Calculated properties

At the HSE06 level, Lu2Au2Sn (P42/mnm) shows a density of states within about 0.4 eV of the Fermi energy of 0.300 states/eV per atom.

At the PET-OMAD-S (machine-learned potential) level, LaY2ScIn4 (R-3m) (remark: without LO-TO splitting) shows a maximum zone-center phonon frequency (no LO-TO splitting) of 151 cm^-1.

According to PET-MAD-S 1.6 (machine-learned potential), B<sub>i</sub><sup>0</sup> in monoclinic Ba<sub>3</sub>Au<sub>2</sub>In<sub>7</sub> (C2/m, No. 12) (pure-element reservoirs, 36-atom supercell) has a formation energy of 2.20 eV.

At the mBEEF level, tetragonal AgCuAl<sub>3</sub>(110) (I4mm, No. 107) (film thickness 5.9 Å) shows a density of states within about 0.2 eV of the Fermi energy of 0.463 states/eV per atom.

At the r2SCAN level, orthorhombic Co<sub>2</sub>PtCu<sub>2</sub>(110) (Immm, No. 71) (film thickness 4.2 Å) shows a magnetic moment per atom of 0.83 μB per atom.

According to PBEsol, a (100) film of YCu2Si2 (about 8 Å thick) has an E<sub>vac</sub> − E<sub>F</sub> of 4.22 eV.

According to LDA, tetragonal HfPdCuSi<sub>2</sub>(100) (I-4m2, No. 119) (film thickness 5.6 Å) has a density of states within about 0.2 eV of the Fermi energy of 0.749 states/eV per atom.

According to EAM (force field), orthorhombic Co<sub>2</sub>Pt<sub>6</sub>Ni (Fmmm, No. 69) has a lowest Γ-point phonon frequency excluding acoustic modes (imaginary reported as negative) of 84.76 cm^-1.